First-principles data

Formula	Space group	Theory	Result
bismuth chloride BiCl$_3$	P$\bar{3}$1c	HSE06	calculated least direct gap 3.04 eV
half-Heusler ScRhTe	-	r2SCAN+rVV10	density-of-states mass of the electrons 2.35 mₑ; electron mass in the lightest direction 0.45 mₑ; electron mass in the heaviest direction 0.45 mₑ; electrons' distance to the next band at their edge 1.13 eV; density-of-states mass of the holes 0.98 mₑ; hole mass in the lightest direction 0.31 mₑ